formula  case  functional  remark  ¹⁷⁷Hf HFC principal value Aii (lowest in magnitude) [MHz]  ¹⁷⁷Hf principal hyperfine coupling constant (middle by magnitude) [MHz]  principal component of A(¹⁷⁷Hf) with the largest absolute value [MHz]
baddeleyite-type HfO2  Ag interstitial, charge +2, spin 1/2, about Ci symmetry, nucleus: Hf with 7 O at 2.04 to 2.22 Å, 2.99 Å from the atom with the most spin, mean of 2 alike  HSE06  hardly checked against measurements for such a metal; the isotropic part lacks core polarization  -5.51  -5.81  -6.47